Computed values

Bi₂Se₂Te, two-dimensional crystal, +1.6% biaxial strain in its plane
functional: DFT-PBEsol
electron affinity χ: 5.15 eV

Cd₂Hg₃Se₃Te₂ [R3m]
functional: MACE-MPA-0 (machine-learned potential)
Voigt–Reuss–Hill shear modulus: 13.29 GPa
VRH-averaged elastic modulus E: 35.63 GPa
C11: 60.38 GPa
C12: 28.87 GPa
C13: 23.32 GPa
C33: 62.98 GPa

PbNaO₂ [P4/mmm]
functional: SevenNet-0 (machine-learned potential)
remark: without LO-TO splitting
highest phonon wavenumber at q = 0 (without LO–TO splitting): 368 cm-1

CrPd₃Co₂O₆ [C2/m]
functional: DFT-PBEsol
cell volume per atom: 10.3 Å^3/atom